Calculated properties

At the level of a mean-field microkinetic model on RPBE//rev-vdW-DF2 (worse than guessing on published processes), thermal ALD of Rh on Rh(100) using Rh(CH2CHCH2)(CO)2 and H2O (doses: 10 Pa for 2 s then 100 Pa for 10 s, with 5 s purges) (remark: this model missed its lab check; the model has no sink for the precursor's carbon, so any that stays limits growth; saturation is unsure, as dense layers rebuild the surface) shows a lowest temperature of the ALD window (scanned from 50 to 400 °C) of 300 °C.
At the r²SCAN level, a suspended (001)-oriented film, 1.14 nm in thickness, of tetragonal tantalum phosphide (TaP) (#109) (thickness: 8 atomic layers, termination: asymmetric (Ta on top), adsorbate: N (ordered, top side only), coverage: 9 atoms/nm²) shows a height of N above the film's highest atom of 1.03 Å and a shortest distance from adsorbed N to Ta of 1.96 Å.